Formula; Space group; System; Functional; Seebeck coefficient at 600 K (doping 1e+18 per cm³) [μV/K]; Seebeck coefficient at 600 K (doping 1e+19 per cm³) [μV/K]; Seebeck coefficient at 600 K (doping 1e+20 per cm³) [μV/K]; Seebeck coefficient at 600 K (doping 1e+21 per cm³) [μV/K]
claudetite (As2O3); P21/c; electrons; r2SCAN + spin-orbit coupling; -643; -445; -253; -98